{"compound": "CoSn2", "space_group": "I4/mcm", "system": "(101) surface, ending in Sn over Co", "method": "r2SCAN", "outward relaxation of surface Sn atoms relative to the slab center [angstrom]": -0.01}
{"compound": "CrOS₆Y₄", "space_group": "Pmn2₁", "system": "(110) facet, terminated by half a layer of Cr over 2 S", "method": "r2SCAN", "outward relaxation of surface Cr atoms relative to the slab center [angstrom]": -0.09}
{"compound": "TaNi2Te3", "space_group": "P21/m", "system": "(10-1) surface, ending in 2 Te over Te", "method": "r2SCAN+rVV10", "outward relaxation of surface Te atoms relative to the slab center [angstrom]": 0.01}
{"compound": "cadmium thallium antimonide (Cd₃Tl₂Sb₃)", "space_group": "C2/m", "system": "(010) facet, terminated by Cd₃Tl₂Sb₃ over Cd₃Tl₂Sb₃", "method": "r2SCAN+rVV10", "outward relaxation of surface Tl atoms relative to the slab center [angstrom]": -0.10}
{"compound": "lanthanum bismuth oxide (La₃BiO₃)", "space_group": "C2/m", "system": "(010) facet, terminated by La₃BiO₃ over La₃BiO₃", "method": "r2SCAN", "outward relaxation of surface La atoms relative to the slab center [angstrom]": -0.15, "outward relaxation of surface Bi atoms relative to the slab center [angstrom]": 0.01}
{"compound": "Rh7Bi4S4", "space_group": "C2/m", "system": "(20-1) surface, ending in half a plane of Rh over Bi", "method": "r2SCAN", "outward relaxation of surface Rh atoms relative to the slab center [angstrom]": -0.40}
{"compound": "chalcopyrite As₂GeZn", "system": "(001) facet, terminated by half a layer of As over ZnGe", "method": "r2SCAN", "outward relaxation of surface As atoms relative to the slab center [angstrom]": 0.10}
{"compound": "AsSeTe", "space_group": "C2/m", "system": "(512̄) facet, terminated by As (out of AsSeTe) over TeSe (out of AsSeTe) and AsSeTe", "method": "r2SCAN+rVV10", "outward relaxation of surface As atoms relative to the slab center [angstrom]": -0.16}
{"compound": "ordered W₀.₅Mo₀.₅", "space_group": "Cmmm", "system": "(010) facet, terminated by WMo over WMo", "method": "r2SCAN", "outward relaxation of surface W atoms relative to the slab center [angstrom]": -0.09, "outward relaxation of surface Mo atoms relative to the slab center [angstrom]": -0.08}
{"compound": "CaAl2Ge2", "space_group": "P-3m1", "system": "(10-10) surface, ending in half a plane of Ca over AlGe", "method": "r2SCAN", "outward relaxation of surface Ca atoms relative to the slab center [angstrom]": -0.25}
{"compound": "gadolinium cobalt silicide (GdCo₂Si₂)", "space_group": "I4/mmm", "system": "(101) facet, terminated by half a layer of Gd over Co", "method": "r2SCAN", "outward relaxation of surface Gd atoms relative to the slab center [angstrom]": -0.15}
{"compound": "YbHgSn", "space_group": "P63mc", "system": "(11-20) surface, ending in YbHgSn over YbHgSn", "method": "r2SCAN", "outward relaxation of surface Hg atoms relative to the slab center [angstrom]": 0.14, "outward relaxation of surface Sn atoms relative to the slab center [angstrom]": 0.26, "outward relaxation of surface Yb atoms relative to the slab center [angstrom]": -0.14}